Computed values

triclinic Au₇Ag₃ (P1̄), neutral silver antisite on the gold site (site 1 of 4), 30-atom supercell by r²SCAN => density of states within about 0.4 eV of the Fermi level 0.246 states/eV per atom
tetragonal Eu₄Zn₇CuGa₈ (I4̄2m) by GGA-PBEsol (remark: not the ground state) => density 7.609 g/cm³, mean distance to the nearest neighbour 2.619 Å, mean distance from Cu to its 4 nearest neighbours 2.454 Å, mean distance from Zn to its 4 nearest neighbours 2.521 Å
Ga8TeSe3S4 (P1), Br substituting for Se (site 2 of 3), 1 in 6 by r2SCAN+D3(BJ) => substitution energy 1.13 eV
rhombohedral BiAlO₃, substitutional cadmium on the bismuth site, site fraction 1/8 by HSE06 => calculated widest gap near the Fermi level 4.245 eV